SrTaCu2As3 (C2/m)
functional: r2SCAN
cell volume per atom: 22.6 Å3/atom

CoGeMo2Se6 (P21/c)
functional: r2SCAN+rVV10
cell volume per atom: 19.9 Å3/atom

ordered AlAs0.8P0.2 (I-4)
functional: r2SCAN+rVV10
cell volume per atom: 22.2 Å3/atom

Co2PtSn (I-4m2)
functional: r2SCAN
cell volume per atom: 14.5 Å3/atom

Al20In6Sc27W (Pm-3m)
functional: PBEsol
cell volume per atom: 19.3 Å3/atom

GeOsRe4Tc4 (Amm2)
functional: r2SCAN
cell volume per atom: 14.4 Å3/atom

BaO8V3 (P2_1/m)
functional: HSE06
cell volume per atom: 13.6 Å3/atom

AlBiK (I4_1/amd)
functional: r2SCAN
cell volume per atom: 40.2 Å3/atom